When a surface W atom (bonded to 10 W, and to O of the adsorbate; 0.1 Å above the adsorbate-free surface's top heavy atom; one of 3 alike) beside reacted NO (split into N (on W) and O (on W)) on clean W(110) surface (adsorbed at a surface density of 0.88 × 10¹⁴ per cm²) is calculated with r²SCAN+rVV10 (remark: other products may be lower), the shortest bond length W-W is 2.68 Å, the longest bond length W-W is 3.17 Å and the bond length W-O (to the adsorbate) is 2.05 Å.